First-principles data

At the r2SCAN level, Sb2 Sc3 Se1 (Immm, no. 71) (uniaxially strained by -3.6% along [100], zero transverse strain) shows a mean nearest-neighbour distance of 2.795 Å, a minimum first-shell coordination distance d_min of Se of 2.744 Å and a d_max from Se to its first coordination shell of 2.885 Å.
At the r2SCAN level, F6 Ga1 Sb1 (R-3, no. 148) (constrained to the SbAlF6 lattice) shows a mean nearest-neighbour distance of 1.929 Å and a ⟨d_NN⟩ (Ga site, 6-fold coordination) of 1.890 Å.